## amorphous oxide with a metal composition of In:Ga:Zn = 1:4:1, O atom (bonded to 2 In and 1 Zn at 1.91 to 2.19 Å), defect-free, quenched sample 4
r2SCAN with semicore states results
remark: such values missed their lab check; a learned potential made the glass
quadrupole coupling C_Q of ¹⁷O: 5.44 MHz

## SiO2/GaN (polar faces), O atom (bonded to 2 Si at 1.56 to 1.71 Å with an angle of 144°; 2.3 Å from the defect's centre; 4.7 Å into the amorphous SiO2 from the interface at the N face (000-1) of GaN) at an O vacancy (charge +2; 4.1 Å into the amorphous SiO2 from the interface at the N face (000-1) of GaN) in a stack
HSE06 ΔSCF results
remark: atoms' shifts narrowly missed their lab check; one small model of the interface
core-level O 1s binding-energy shift (relative to the same atom without the defect): 2.98 eV

## alpha-quartz silica, Li-N pair (Li_i–N_O), charge -1, spin 1/2, about C1 symmetry, nucleus: O with 2 Si at 1.62 to 1.71 Å, 1.71 Å from the atom with the most spin
HSE results
remark: this charge is never the stable one
isotropic ¹⁷O hyperfine coupling a: -122 MHz
axial ¹⁷O hyperfine coupling b (A∥ = a + 2b): -23.6 MHz
quadrupole coupling eQVzz/h of ¹⁷O: -3.88 MHz
field-gradient asymmetry η: 0.79
net spin on the atom (in its Voronoi cell): 0.151 electrons
net s spin on the atom (in its PAW sphere): 0.013 electrons

## a-GaZnO (Ga:Zn = 1:2), O atom (neighbours Zn at 1.91 Å (which has 4 O), Zn at 1.94 Å (4 O), Zn at 1.96 Å (4 O), Ga at 2.05 Å (4 O)), defect-free, quenched sample 7
r2SCAN ΔSCF results
remark: not checked against measurements; a learned potential made the glass
core-level O 1s binding-energy shift (relative to its element's mean in the defect-free film): 0.33 eV

## gaseous Sc(NMe2)3, name: tris(dimethylamido)scandium
ωB97M-V//ωB97X-D3(BJ) results
N 2p share of the orbital emptied by vertical ionization: 73 %
H 1s share of the orbital emptied by vertical ionization: 18 %
root-mean-square radius of the orbital emptied by vertical ionization: 1.8 Å

## perovskite SrZrO3 with 2 In substituting for Zr and 1 O vacancy per 8 formula units, lowest arrangement found, stress-free, space group Pm, pseudocubic axes a ≤ b ≤ c, single domain at 0 K and fixed strain
LDA results
remark: not checked against measurements
permittivity between fields of ±1 MV/cm (along a): 29.7
polarization induced by 1 MV/cm (along a): 2.54 μC/cm²
energy density stored at 1 MV/cm (along a): 1.26 J/cm³

## Mg_4 on clean monoclinic HfO2(-111), lowest form found, unreacted with the surface
HSE06+D3(BJ)//r2SCAN+rVV10 results
remark: the same calculation in r2SCAN+rVV10 missed its lab check; rests on an intact structure that is metastable against reacting with the surface; the flat form isn't level
binding energy per atom against isolated adatoms (positive if bound): 0.23 eV

## oxygen interstitial close to the amorphous Al2O3/amorphous In3GaZn2O8 interface, 5.6 Å into the amorphous Al2O3 from interface 1, bonded to 1 Al + 1 O at charge 0, bonded to 3 Al at charge -2
HSE results
remark: one site in one model; shallow levels aren't counted
stable charge with the Fermi level at the VBM of amorphous In3GaZn2O8: 0.00 e
stable charge with the Fermi level at the CBM of amorphous In3GaZn2O8: -2 e

## AlCl2 on AlCl/Ir(111) at a precoverage of 4.8 AlCl/nm², 1.03 nm² cell
optB88-vdW//rev-vdW-DF2 results
remark: the same calculation in rev-vdW-DF2 missed its lab check on clean surfaces
formation energy (against Al(s), HCl(g) and H2(g)): -4.57 eV
change in adsorption energy from the clean surface (positive if weaker): -0.20 eV

## protolytic ligand exchange Rh(Me-amd)(CO)2 + HCl → RhCl(CO)2 + HMe-amd in the gas phase, HMe-amd: N,N'-dimethylacetamidine, Me-amd: N,N'-dimethylacetamidinate
transition-state theory with Eckart tunneling on ωB97M-V//ωB97X-D3(BJ) results
remark: this method missed its lab check on rates; overstated, as the saddle lies below the reactants; the pair may be trapped as a complex
log10 of the reaction probability per collision (200 °C, high-pressure limit): -2.6
log10 of the reaction probability per collision (300 °C, high-pressure limit): -2.9

## decomposition of adsorbed Rh(cyclo[C(CHCH3)CHCHCHCH])(1,3-cyclohexadiene) to adsorbed Rh(1,3-cyclohexadiene) and adsorbed cyclo[C(CHCH3)CHCHCHCH] on the (211) surface of rhodium, chd: 1,3-cyclohexadiene
harmonic transition-state theory on RPBE//rev-vdW-DF2 results
remark: an adsorbate's ring lies on the surface, and has nearly left its metal
log10 of the forward rate constant in s⁻¹ (200 °C): 8.8
log10 of the forward rate constant in s⁻¹ (300 °C): 9.4
log10 of the forward rate constant in s⁻¹ (400 °C): 9.9

## a-InZnO (In:Zn = 5:1), In atom (bonded to 5 O at 2.04 to 2.31 Å), defect-free, quenched sample 7
LAK on r2SCAN geometries results
remark: such values missed their lab check, which had only other elements; a learned potential made the glass
quadrupole coupling C_Q of ¹¹⁵In: -263 MHz

## wurtzite gallium nitride [P63mc], Ir-on-Ga substitution, charge +1, spin 1/2, about Cs symmetry, nucleus: Ga with 4 N at 1.93 to 1.99 Å, 3.19 Å from the atom with the most spin, mean of 2 alike
HSE results
remark: the isotropic part lacks core polarization
principal ⁶⁹Ga hyperfine value (smallest in size): -10.4 MHz
principal ⁶⁹Ga hyperfine value (middle in size): -12.2 MHz
principal ⁶⁹Ga hyperfine value (largest in size): -14.0 MHz

## Y-substituted wurtzite Al0.67Sc0.33N (16.7% cation-site substitution), (0001) film at 0% biaxial strain, one quasi-random Al24Sc16Y8N48 cell, uniform polarization reversal through the layered hexagonal structure
r2SCAN+rVV10 results
remark: not checked against measurements
switching barrier: 174.9 meV per formula unit
energy of the reversed state relative to the start, with the dopants left in place: -0.6 meV per formula unit

## CaMgSi2O6 in non-crystalline form, one H2 molecule, at one cell's lowest site, centred 2.62 Å from the nearest atom of the undisturbed glass, closest contact H to O 2.38 Å, at rest
r2SCAN+rVV10 results
remark: a learned potential made the glass
Bader charge of the molecule: -0.01 e
bond length in the molecule: 0.748 Å
largest displacement of an atom of the glass: 0.07 Å
strain energy of the glass: 0.02 eV

## β-Si3N4(0001) surface terminated with 6.0 NH2 and 6.0 NH per nm², band of the antisymmetric N-H stretch of weakly hydrogen-bonded NH2 bonded to Si (5 modes per cell) at the reacting site before the step N-MoF5* + N2H4 → N-MoF4(NHNH2)* + HF (earlier: MoF6 binds at N-H and loses F as HF; one surface proton had also moved), 1.5 nm² cell
r2SCAN+rVV10 results
remark: such values missed their lab check in r2SCAN+rVV10; rough for a hydrogen-bonded group
anharmonic wavenumber (Morse estimate): 3450 cm-1

## the fifth intermediate in the aqueous cleavage of the Si-O bond of Si(NH2)2(OH)-OSiH3 (a cluster model of silicon oxynitride) by water (helped by NH3), 3 further explicit waters, etchant at 1 mol/L, associative path; at this point: adduct
ωB97M-V/SMD//B3LYP-D4 results
Si-O Wiberg bond order (bond to the leaving group): 0.56
intrinsic atomic orbital charge on the central Si: 1.78 e
intrinsic atomic orbital charge on the leaving O: -1.03 e

## 1L SnGeSSe (SnS-type, top Ge/S, bottom Sn/Se), lowest form kept from a search in a 2×2 cell, on the polar form's lattice, space group P1
r2SCAN+rVV10 results
remark: not checked against measurements; only roughly relaxed, and may have returned to the polar or another known form
energy relative to the polar form: 10.00 meV per 4-atom cell
magnitude of the electrostatic potential step across it: 0.41 V
thickness between its outer atomic planes: 3.26 Å

## cubic tungsten [Im-3m], Sb at a substitutional site
r²SCAN results
Bader charge of Sb: -0.36 e
magnetic moment of Sb: 0 μB
shortest Sb-W distance: 2.80 Å

## dimerized Si0.5Ge0.5(100) (2×1) with one H adsorbed on every dimer atom, recoil ejection of SiH from the surface, kick 50° from the outward normal at a random open azimuth to the group SiH as a whole, which has 3 Si-Ge bonds to the surface and whose Si lies 1.47 Å below the highest atom, 1.22 nm² cell at 0 K, one trajectory after a recoil of 8.626 eV, the departing fragment being the kicked atoms with any ligands that hung on them, less any that have broken away
r2SCAN molecular dynamics results
greatest force pulling the departing fragment back: 2.58 eV/Å
rise of the departing fragment at the greatest force: 0.92 Å

## RP Sr5Ti4O13 with 2 Al substituted for Ti and 1 O vacancy in a 2-formula-unit cell, lowest arrangement found, stress-free, space group C2, the ideal Ruddlesden-Popper cell's axes a ≤ b
PBEsol on r2SCAN+rVV10 geometries results
remark: not checked against measurements
mean Born effective charge of Al along a: 3.96 e
mean Born effective charge of Al along b: 3.96 e
mean Born effective charge of Al along c: 2.40 e
mean Born effective charge of O along a: -2.88 e
mean Born effective charge of O along b: -2.88 e
mean Born effective charge of O along c: -2.73 e

## a-InZnO (In:Zn = 1:1), O atom (bonded to 3 In and 1 Zn; 3.08 Å from the defect) at interstitial H (charge -1; as a hydroxyl; nearest metals Zn at 2.3 Å, In at 2.5 Å, Zn at 2.5 Å, Zn at 2.7 Å and In at 3.0 Å)
HSE06 on r2SCAN geometries results
remark: such values missed their lab check; a learned potential made the glass; it may ionize in a larger cell; metals trap two of the electrons, and in HSE06 such forms are almost never as stable as charge +1; includes a lasting rearrangement of the glass
quadrupole coupling C_Q of ¹⁷O: 1.67 MHz

## a free-standing (001) film of 6 cation layers cut from monoclinic (P21/c) ZrO2, 2×1 cell, bare, doped with 2 Al for Zr and 1 O vacancy per 54 Å² cell, dopants in the outermost cation layer
r2SCAN on r2SCAN+rVV10 geometries results
remark: not checked against measurements
solution energy (taking up corundum and giving off monoclinic ZrO2): 0.268 eV per Al
change on doping in the vacuum-level step (face near the dopants minus far face): 0.03 eV

## (2×1)-reconstructed Si(100) carrying one F on every dimer atom, etch step Cl(g) → Cl (on its neighbour Si), with none of the surface's bonds parted (the first reaction of Cl• near the Si-Si back bond of (*Si)2SiF2; once the site has reacted with 1 F2), 1.18 nm² cell
rev-vdW-DF2//r2SCAN+rVV10 results
remark: r2SCAN+rVV10 missed its lab check on barriers; a barrierless path may exist; a lower path may exist; another bond may react more easily; its electronic state is in doubt; semilocal DFT tends to lower or remove radicals' barriers; the etchant has already bound at the start; the path was followed in a higher electronic state; the saddle may be that of another motion; without the halogen atom's spin-orbit coupling
transition-state energy (relative to the separated reactants): -1.51 eV

## bare Ge(100), with buckled dimers (p(2×2)), reaction ZrCl4 → ZrCl3* + Cl* (dissociative adsorption), 1.28 nm² cell
transition-state theory on rev-vdW-DF2//r2SCAN+rVV10 results
remark: r2SCAN+rVV10 missed its lab check on barriers
log10 of the rate constant of crossing the barrier in s⁻¹ (from the adsorbed state, 100 °C): 10.0
log10 of the rate constant of crossing the barrier in s⁻¹ (from the adsorbed state, 200 °C): 10.6
log10 of the rate constant of crossing the barrier in s⁻¹ (from the adsorbed state, 300 °C): 10.9
log10 of the rate constant of crossing the barrier in s⁻¹ (from the adsorbed state, 400 °C): 11.2

## an O vacancy holding one H in amorphous In-Ga-Sn-Zn oxide (In:Ga:Sn:Zn = 2:1:1:2), charge +1, with H bonded to In at 1.78 Å, In at 2.19 Å, and 2.65 Å from the nearest O
r²SCAN results
remark: a learned potential made the glass; this method's wavenumbers just missed their lab check
highest harmonic wavenumber of H: 1620 cm-1
Bader charge of H: -0.43 e

## zinc-blende ZnS [F-43m], S vacancy, charge 0, atom: Zn with 3 S at 2.39 to 2.45 Å and 2 Zn at 2.89 Å, 1.8 Å from the defect
HSE06 ΔSCF on r2SCAN geometries results
remark: such values missed their lab check, which had only other elements
core-level Zn 2p binding-energy shift (relative to the perfect crystal): 0.05 eV

## a-InZnO (In:Zn = 1:3), O atom (of a hydroxyl; neighbours Zn at 2.06 Å (which has 4 O), Zn at 2.07 Å (4 O), Zn at 2.12 Å (4 O); H at 0.972 Å; 0.97 Å from the defect) at interstitial H (charge +1; as a hydroxyl; nearest metals Zn at 2.3 Å, Zn at 2.4 Å, Zn at 2.5 Å, Zn at 2.8 Å and In at 3.3 Å)
LAK ΔSCF on r2SCAN geometries results
remark: a learned potential made the glass; includes a lasting rearrangement of the glass; without the cell's charged background, about 0.2 eV higher per unit of positive charge
core-level O 1s binding-energy shift (relative to its element's mean in the defect-free film): 1.50 eV

## H-covered InN(0001) surface with (2×2) periodicity and N adatoms, reaction CH3(g) + H* → CH4(g) (abstraction by a radical) at a surface N adatom, 1.30 nm² cell
transition-state theory on RPBE//r2SCAN+rVV10 results
remark: r2SCAN+rVV10 missed its lab check on barriers; a higher saddle may lie on the way; an electron probably moves on adsorption; the barrier may be largely the molecule's release from another site; the surface has already gained unpaired spins
log10 of the rate constant of crossing the barrier in s⁻¹ (from the adsorbed state, 400 °C): 8.4
log10 of the rate constant of crossing the barrier in s⁻¹ (from the adsorbed state, 550 °C): 9.3
log10 of the rate constant of crossing the barrier in s⁻¹ (from the adsorbed state, 700 °C): 10.0

## a-InZnO (In:Zn = 1:2), O atom (bonded to 3 In; 3.61 Å from the defect) at an O vacancy holding one H (charge +1; as H on metal; the missing O was bonded to 2 In and 2 Zn; nearest metals Zn at 2.0 Å, In at 2.1 Å, Zn at 2.1 Å, In at 2.5 Å and Zn at 2.9 Å)
HSE06 on r2SCAN geometries results
remark: such values missed their lab check; a learned potential made the glass
quadrupole coupling C_Q of ¹⁷O: 5.30 MHz

## TaN/o-Hf0.5Zr0.5O2/TaN stack in short circuit ((001)-oriented Pca2_1 film, Ta-terminated (111) electrodes), 8 cation planes thick, ordered alloy, rock-salt TaN strained to fit the film, abrupt single-domain model, polarization counted from cubic fluorite, with 1/2 H added for each outermost cation at its top interface, polarized toward the top interface
r2SCAN+rVV10 results
remark: not checked against measurements; an electrode reconstructed
out-of-plane polarization in the film's middle as a share of the bulk's: 97 %

## Al(C2H5)3 adsorbed on the Al/Cu-terminated (101) surface of θ-CuAl2
r2SCAN+rVV10//rev-vdW-DF2 results
remark: the same calculation in rev-vdW-DF2 missed its lab check; some starts fell apart, so it may be short-lived
adsorption energy (negative if bound): -1.39 eV
formation energy (against Al(s), CH4(g) and H2(g)): 3.49 eV